Computed values

We ran GGA-PBEsol on GeSi3Sn2 (P3m1) and found that its mean atomic volume is 25.1 Å³ per atom.

We ran GGA-PBEsol on CuP3Si2 (Imm2) (biaxial ε∥ = -3%, (100) plane) and found that its lowest ω_opt(Γ) (< 0 if imaginary) is 79.40 cm-1, its mean κ_lat (T = 300 K) is 24.65 W/m-K and its direction-averaged lattice contribution to the thermal conductivity at 300 K with every element isotopically pure is 25.11 W/m-K.

When MgP2Sn (I-42d) is calculated with GGA-PBEsol, the elastic stiffness constant C44 is 36.84 GPa, the maximum zone-centre vibrational frequency of the computational cell is 359.9 cm-1, the Voigt-Reuss-Hill Poisson ratio ν_VRH is 0.313, the longitudinal wave speed cL in a polycrystal is 5.271 km/s, the transverse acoustic velocity vT in polycrystalline form is 2.748 km/s and the ΘD (elastic) is 313.9 K.

We ran r²SCAN on Cd4Co (I4/m) and found that its lowest ω_opt(Γ) (< 0 if imaginary) is 40.87 cm-1.

When AuRbS2 (P4/mbm) is calculated with WC, the mean atomic volume is 25.5 Å³ per atom.

When hafnium trialuminide (Pm-3m) (at 12 GPa) is calculated with GGA-PBEsol (remark: without LO-TO splitting), the highest phonon wavenumber at q = 0 (without LO–TO splitting) is 372 cm-1.

When Au2PdZn2 (R-3m) (at 3 GPa) is calculated with SevenNet-0 (machine-learned potential), the mean atomic volume is 15.5 Å³ per atom.

We ran r2SCAN+D3(BJ) on H3ISi (Pmn2_1) (at 4.5 GPa) and found that its lowest ω_opt(Γ) (< 0 if imaginary) is 62.38 cm-1.

We ran HSE06 on Sr3Ag2Cu2P4 (P-3m1) and found that its E_f is -0.62 eV per atom.

We ran TPSS on L11 PtPd (R-3m) and found that its mean atomic volume is 15.1 Å³ per atom.

When WC-type zirconium monosulfide (biaxial ε∥ = -2%, (10-10) plane) is calculated with LDA, the DOS near EF (about ±0.2 eV) is 0.146 states/eV per atom, the E_strain is 13.19 meV/atom, the mean in-plane stress (negative in compression) is -6.223 GPa and the average vF is 2.846 10⁵ m/s.

We ran PET-OMat-S (machine-learned potential) on TaNi (P4/mmm) (remark: without LO-TO splitting) and found that its highest phonon wavenumber at q = 0 (without LO–TO splitting) is 208 cm-1.

We ran HSE06 on Ba2Pt2SnSbGe4 (Amm2) (remark: doubtful: the average over energy may be far from the value at the Fermi level itself, and can even change the other way) and found that its DOS near EF (about ±0.4 eV) is 0.287 states/eV per atom.

When Pt5SSc (P4/mmm) is calculated with SevenNet-l3i5 (machine-learned potential), the mean atomic volume is 16.0 Å³ per atom.

We ran WC on Ba3GeO (Imma) and found that its mean atomic volume is 29.9 Å³ per atom.

We ran GGA-PBEsol on AlIn2LuSe6 (R3) and found that its hole eff. mass (directional harmonic avg.) is 0.738 m_e, its polycrystalline shear modulus in the Voigt-Reuss-Hill approximation is 25.91 GPa, its isotropic Young's modulus in the Voigt–Reuss–Hill (VRH) scheme is 69.00 GPa, its elastic stiffness constant C11 is 106.3 GPa, its elastic stiffness constant C12 is 54.99 GPa and its elastic stiffness constant C13 is 47.70 GPa.

We ran SevenNet-0 (machine-learned potential) on AlAsGa3Sb3 (Pmm2) (biaxial ε∥ = +2.4%, (100) plane) and found that its mean atomic volume is 29.1 Å³ per atom.

We ran GGA-PBEsol on Rb2MgSiTe4 (I-42m) and found that its computed Eg (direct) is 1.344 eV.

We ran HSE06 on Sc2Se (P6_3/mmc) and found that its computed bandgap is 0.00 eV.

We ran MS2 on GeNbSi3W (P4/mmm) and found that its mean atomic volume is 14.3 Å³ per atom.

When magnesium germanium nitride (P3m1) is calculated with GGA-PBEsol, the polycrystalline shear modulus in the Voigt-Reuss-Hill approximation is 71.80 GPa, the isotropic Young's modulus in the Voigt–Reuss–Hill (VRH) scheme is 183.8 GPa, the elastic stiffness constant C11 is 251.3 GPa, the elastic stiffness constant C12 is 97.98 GPa and the elastic stiffness constant C13 is 68.19 GPa.

When LaRhSi3 (Fmm2) is calculated with HISS, the DOS near EF (about ±0.4 eV) is 0.251 states/eV per atom.

We ran PET-OMat-S (machine-learned potential) on ScIrGa5 (P4/mmm) (remark: without LO-TO splitting) and found that its highest phonon wavenumber at q = 0 (without LO–TO splitting) is 239 cm-1.

We ran r²SCAN on BrCuO2Sr2 (R-3m) (remark: without LO-TO splitting) and found that its highest phonon wavenumber at q = 0 (without LO–TO splitting) is 646 cm-1.

When Ge3LaOs (I4mm) is calculated with r²SCAN, the DOS near EF (about ±0.2 eV) is 0.372 states/eV per atom, the ħω_p (directional average) is 3.752 eV, the basal-plane Drude plasma energy ħω_p is 3.251 eV, the intraband plasma energy for polarisation parallel to the c axis is 4.594 eV, the ⟨ρλ⟩ (orientational average) is 19.66 10⁻¹⁶ Ω m² and the basal-plane resistivity scaling figure of merit (ρ0λ) is 25.72 10⁻¹⁶ Ω m².

When MnNi2O6 (P-31m) is calculated with r2SCAN+rVV10, the calculated density is 5.001 g/cm^3, the mean distance to the closest neighbouring atom is 1.865 Å, the cell length a is 4.839 Å and the mean nearest-neighbour (NN) distance of nickel for a coordination number of 6 is 1.863 Å.

We ran PET-OMat-S (machine-learned potential) on HgN2Sn (I-42d) and found that its bulk modulus B is 108 GPa.

We ran HSE06 on Ca2LaO6Ta (C2/m) and found that its computed Eg (direct) is 5.161 eV.

We ran LDA on CdMg2Te4Zn (Amm2) and found that its electron band mass is 0.12 m_e.

When Ba2O6RuTa (Fm-3m) is calculated with PET-OMat-S (machine-learned potential) (remark: without LO-TO splitting), the highest phonon wavenumber at q = 0 (without LO–TO splitting) is 738 cm-1.

We ran PET-OMat-S (machine-learned potential) on Ca2O3Sr (P-3m1) (at 4 GPa) and found that its mean κ_lat (T = 300 K) is 9.562 W/m-K, its phonon thermal conductivity perpendicular to the c-axis at 300 K is 10.00 W/m-K, its lattice thermal conductivity κL along c at 300 K is 8.682 W/m-K and its direction-averaged lattice contribution to the thermal conductivity at 300 K with every element isotopically pure is 9.661 W/m-K.

When K3Rb3S2Se3Te (R3) (uniaxially strained by -0.75% along [1-100]) is calculated with GGA-PBEsol, the lowest ω_opt(Γ) (< 0 if imaginary) is 30.01 cm-1.